SnGe3Se4, sheet, -1.6% biaxial strain in its plane by PBE → electron band mass 0.18 m0
TaMoS4 [#8], +1.5% biaxial strain in the (100) plane by PBE+D3(BJ) → calculated E_g 0.00 eV
ZrGa2 [#70] by PBEsol → average DOS within approximately ±0.2 eV of the Fermi level 0.735 states/eV per atom
Os2Ge3 [#116] by LDA → E_f -0.10 eV atom⁻¹
TlCuAl2O4 [#187] by PBE → E_f -1.97 eV atom⁻¹
HfTa2 [#227] by revPBE → atomic volume 20.4 Å^3/atom
BaCaRu2O6 [#44] by AM05 → average DOS within approximately ±0.2 eV of the Fermi level 0.642 states/eV per atom, degree of spin polarisation around E_F -2.84 %, largest local spin magnetic moment μ_spin 1.036 μ_B
Sr2AuCrO4 [P4/mmm] by r2SCAN (remark: not the ground state) → total magnetic moment per atom 0.50 μ_B/atom
AgAlSeS [#24] by PBEsol → atomic volume 22.3 Å^3/atom
Pt3NiGe2Si2 [#6], +3% biaxial strain in the (100) plane, other dimensions held by PBEsol → average DOS within approximately ±0.2 eV of the Fermi level 0.344 states/eV per atom, E(ε) − E(0) 26.63 meV atom⁻¹, mean biaxial stress (tension positive) 8.780 GPa
YTaO4 [#115], at 5 GPa by PBEsol → calculated E_g 2.37 eV; vs measured: YTaO4 (phase not stated) at ambient pressure: optical gap = 5.2 eV (luminescence excitation spectrum)
SnSiSSe3, two-dimensional crystal, -1.2% biaxial strain in its plane by HSE06 → calculated E_g 0.62 eV